amorphous InGaZnO4 generated with a cooling rate of 3 K/ps, O atom (bonded to 2 In and 2 Zn at 1.97 to 2.17 Å), pristine structure from quench run 7
functional: LAK on r2SCAN geometries
remark: such values missed their lab check; a learned potential made the glass
NQCC C_Q for ¹⁷O: 1.65 MHz